Computed values

Q: What does r2SCAN+rVV10//rev-vdW-DF2 give for the reaction CH3CH2C(O)CHCCC* + O* → CH3CHC(O)CHCCC* + OH* on the Ir(211) surface (remark: not checked against measurements)?
A: The reaction energy with each species adsorbed separately is -0.33 eV.

Task: estimate the optB88-vdW//rev-vdW-DF2 result for the reaction Ru(Me-amd)2(CO)2* + H* → Ru(Me-amd)(CO)2* + HMe-amd* on Ru/Si-terminated CsCl-type RuSi(110) (HMe-amd: N,N'-dimethylacetamidine, Me-amd: N,N'-dimethylacetamidinate) (remark: this method puts whole depositions too far uphill).
Answer: reaction energy with each species adsorbed separately -2.45 eV

Q: What does r2SCAN+rVV10 give for the reaction O-H* + Mo(PhEt)2 → O-Mo(PhEt)(PhEt·H)* (Mo(PhEt)2 = bis(ethylbenzene)molybdenum) at a full inhibitor layer of ethanol (bound by EtOH + OH* → C2H5O* + H2O; 5.4 per nm²), less one molecule per cell, on amorphous Al2O3 with 7.2 OH per nm² (1.11 nm² cell) (remark: not checked against measurements; a spectator ligand has slipped on or left its metal; one patch of a glass that a learned potential made; the slab has a lower form)?
A: The adsorbed-product state energy with respect to the isolated reactants is 1.26 eV.

Task: estimate the optB88-vdW//r2SCAN+rVV10 result for the reaction RuO4 → RuO3* + O* at a full inhibitor layer of butanethiol (bound by BuSH → C4H9S* + ½ H2; 6.1 per nm²) on clean (111) facet of Cu (1.48 nm² periodic slab model) (remark: not checked against measurements; includes a rearrangement of the surface; the inhibitors move aside, over an unknown barrier).
Answer: adsorbed-product state energy with respect to the isolated reactants -1.43 eV

Q: What does rev-vdW-DF2 give for cyclo[C(C(CH2)(CH3))CHCHC(CH3)CHCH]* → cyclo[C(C(CH)(CH3))CHCHC(CH3)CHCH]* + H* on Ru(10-11) (remark: not checked against measurements)?
A: The reaction energy with each species adsorbed separately is -0.21 eV.

Task: estimate the rev-vdW-DF2//r2SCAN+rVV10 result for the etch step *PtCl3 + *Cl → PtCl4(g) (the Pt is an adatom, and takes Cl from the terrace) on Pt(111) with 3.7×10¹⁴ Cl/cm² on its terrace (in-plane supercell area: 1.07 nm2) (remark: not checked against measurements; its electronic state is in doubt).
Answer: reaction energy to the adsorbed products, before desorption 0.06 eV and E_rxn to the adsorbed product (lowest-energy configuration found) -0.12 eV

Task: estimate the RPBE//rev-vdW-DF2 result for the reaction Hf(N(CH3)2)(NH2)* → Hf(N(CH3)2)(NH)* + H* on Hf/N-terminated HfN(100) (remark: this method puts whole depositions too far uphill; the program warned about an electronic state).
Answer: reaction energy with each species adsorbed separately -0.38 eV

Task: estimate the rev-vdW-DF2//r2SCAN+rVV10 result for the etch step *TiI2 + *I → TiI3(g) (the Ti is an adatom, and takes I from the terrace) on Ti(0001) with 0.8×10¹⁴ I/cm² on its terrace (in-plane supercell area: 1.19 nm2) (remark: not checked against measurements; its electronic state is in doubt; r2SCAN+rVV10's magnetism here may be an artefact).
Answer: reaction energy to the adsorbed products, before desorption 0.10 eV

Q: What does optB88-vdW//rev-vdW-DF2 give for the reaction Ru(CH3)Cl3* + H* → RuCl3* + CH4* on Al-terminated RuAl(100) (remark: this method puts whole depositions too far uphill; a bond is so stretched that an adsorbate may be little more than its pieces)?
A: The reaction energy with each species adsorbed separately is 0.23 eV.

Q: What does rev-vdW-DF2 give for the surface step cyclo[CH(SiCl2)CHCHCHCH]* → cyclo[CH(SiCl)CHCHCHCH]* + Cl* on the Ni-terminated δ-Ni2Si(100) surface, axes b < a < c (remark: not checked against measurements)?
A: The reaction energy with each species adsorbed separately is -0.06 eV.

Q: What does ωB97M-V//r2SCAN+rVV10 give for the etch step *Hf + *OH + HF(g) + NH3(g) → *Hf-F + H2O(g) + NH3(g) (HF turning OH into H2O, with NH3 as the proton's relay) on aminated monoclinic HfO2(001), with 3.8 bridging NH2 and 3.8 bridging OH per nm² (1.06 nm² cell) (remark: not checked against measurements; other bonds change too; the surface is metastable, as it has a lower form)?
A: The energy of reaction between the separated reactants and the separated products is -0.29 eV, the energy change from the separated reactants to the products as adsorbed, desorption not included is -1.86 eV and the co-desorption energy of the two gaseous products is 1.57 eV.

Task: estimate the RPBE//rev-vdW-DF2 result for dissociation of adsorbed SiH2Cl into SiH2* and Cl* on Si-terminated CoSi2(111) (remark: not checked against measurements).
Answer: reaction energy with each species adsorbed separately 0.12 eV